When the reaction Ni(CO)4* → Ni(CO)3* + CO* on Ni-terminated δ-Ni2Si(100) (axes b < a < c) precovered with 4.8 I per nm² (simulation cell of 1.05 nm² in the surface plane) is calculated with optB88-vdW//rev-vdW-DF2 (remark: the same calculation in rev-vdW-DF2 missed its lab check on clean surfaces' barriers; the saddle has no imaginary mode on a rigid slab; the layer rearranges into a higher form than its reference, and a lower one may exist), the transition-state energy referenced to the vapour-phase reactant is -1.87 eV.
When hfac⁻ formation by DEA to gaseous Ni(OH)(1,1,1,5,5,5-hexafluoropentane-2,4-dionato), with Ni(OH) as the neutral co-fragment (hfac: hexafluoroacetylacetonato) is calculated with B2GP-PLYP-D3(BJ)//ωB97X-D3(BJ) (remark: not checked against measurements; spin-contaminated; an electronic state is unsure), the Eth (thermochemical, 0 K) is 0.78 eV.
When Cu_Zn-Li_Zn in wurtzite zinc oxide (charge 0, spin 1, about Cs symmetry, nucleus: Cu with 4 O at 1.85 to 1.92 Å, part of the defect and with the most spin) is calculated with PBEsol on HSE06 geometries, the integrated spin magnetization in the atom's Voronoi volume is 0.793 electrons.
We ran DFT (r2SCAN) on Li/Ga co-doped rocksalt ZnO with 16.7% Li and 16.7% Ga on the cation sites (relaxed lattice parameters and positions (zero stress), one Zn32Li8Ga8O48 SQS, no configurational averaging) (remark: not checked against measurements) and found that its lattice parameter a is 4.225 Å.
We ran r²SCAN on r²SCAN+rVV10 geometries on an S atom (in Cl2S, which has no bond to the surface; bonded to 2 Cl) of reacted SOCl2 (split into Cl2S (with no bond to the surface) and O (on Si)) on (OH + H)/Si(100)-(2×1) (one pair per dimer, all OH on one side of the row) (adsorption density 0.85 nm⁻²) (remark: the surface is metastable, as it has a lower form; other products may be lower; less sure, as electrons probably drifted into a level that the hole pulls down; a charge-transfer final state, so the main line may lie higher) and found that its Bader charge on S in the core-hole state, including the charge of the hole is 0.33 e and its Bader electrons gained by the adsorbate upon core-hole creation (overestimates the charge transfer) is 0.60.
We ran DFT (r2SCAN) on the point defect Li_In in zinc-blende indium phosphide in No. 216 (charge -2, Td symmetry, local vibrational mode: the highest of 3, 3-fold degenerate) and found that its Δω_harm (⁷Li → ⁶Li at the defect) is 26.4 1/cm.
When the gas-phase protolysis of Ni(acac)2 by HCOOH to Ni(HCOO)(acac) + Hacac (Hacac: acetylacetone (enol), acac: acetylacetonate) is calculated with transition-state theory with Eckart tunneling on ωB97M-V//ωB97X-D3(BJ) (ωB97X-V for some structures) (remark: this method missed its lab check on rates; a ground state's spin is unsure; overstated, as the saddle lies below the reactants; another path may be far faster), the log₁₀ reaction probability per collision (100 °C, high-pressure limit) is -5.4, the log₁₀ reaction probability per collision (200 °C, high-pressure limit) is -5.5, the log₁₀ reaction probability per collision (300 °C, high-pressure limit) is -5.6 and the log₁₀ reaction probability per collision (400 °C, high-pressure limit) is -5.6.
When an O atom (bonded to 3 Ga and 1 Zn; 2.72 Å from the defect) at an O vacancy holding two H (charge 0; as two H on metals; the missing O was bonded to 2 Ga and 1 Zn; nearest metals Ga at 1.7 Å, Zn at 2.6 Å, Ga at 2.6 Å, Ga at 3.1 Å and Ga at 3.1 Å) in amorphous 1:2:1 indium-gallium-zinc oxide is calculated with LAK on r²SCAN geometries (remark: such values missed their lab check; a learned potential made the glass; includes a lasting rearrangement of the glass), the ¹⁷O quadrupolar coupling constant C_Q is 3.86 MHz.
When an In atom (bonded to 5 O; 3.80 Å from the defect) at an O vacancy (charge +2; the missing O was bonded to 3 In; nearest metals In at 2.2 Å, In at 2.4 Å, In at 2.7 Å, Zn at 2.9 Å and In at 3.4 Å) in amorphous In-Zn oxide (In:Zn = 5:1) is calculated with HSE06 on r²SCAN geometries (remark: such values missed their lab check, which had only other elements; a learned potential made the glass), the ¹¹⁵In quadrupole coupling C_Q (eQV_zz/h) is 127 MHz.
When Si-O bond breaking by F⁻(aq) in SiO2 modeled as a SiF3-OSi(OH)3 cluster (plus 6 explicit H2O, etchant conc. 1 M, proceeding associatively) is calculated with ωB97M-V/SMD//B3LYP-D4 (remark: this method missed its lab check; in ωB97M-V/SMD it lies below a neighboring minimum, so is no barrier from that side), the free energy of the third activated complex (H transfer) relative to the sum of the individual reactant free energies at 25 °C is -32.3 kJ mol⁻¹ and the ΔG(TS4) vs. separated reactants (H transfer, 25 °C) is -28.5 kJ mol⁻¹.
When Si_La-H_i in A-type lanthanum oxide (charge +1, spin 1/2, about C1 symmetry, nucleus: La with 7 O at 2.34 to 2.75 Å, 6.74 Å from the atom with the most spin) is calculated with r²SCAN on HSE06 geometries (remark: this charge is never the stable one; probably depends on the cell's size), the integrated spin magnetization in the atom's Voronoi volume is 0.007 electrons.
We ran DFT (r2SCAN) on an In atom (with a share of the trapped electrons; neighbours O at 2.18, 2.18, 2.20, 2.20 and 2.47 Å; nearest metal In at 2.89 Å; 1.91 Å from the defect) at an O vacancy (charge 0; the missing O was bonded to 2 In and 2 Zn; nearest metals In at 1.6 Å, In at 1.9 Å, Zn at 2.3 Å, Zn at 2.7 Å and Zn at 2.9 Å) in amorphous In-Ga-Zn oxide (In:Ga:Zn = 5:1:6) (remark: a learned potential made the glass) and found that its Δns in the atomic sphere relative to the same atom without the defect is 0.05.